First-principles data

Task: estimate the TASK result for a Ga dangling bond (backed by three N) with added SH near the interface of Si3N4 on the polar faces of GaN (0.6 Å into the GaN from interface 1, the Ga face, (0001), of GaN against Si3N4) (remark: one site in one model; the glass itself may hold the carrier; a lower structure may be missing; the passivant also bonds to other atoms; a nearby site is lower; a lower state of another sort isn't counted; its depth differs with its charge; the same calculation in HSE06 missed its lab check).
Answer: defect transition level (+2/0) above E_V of GaN 0.39 eV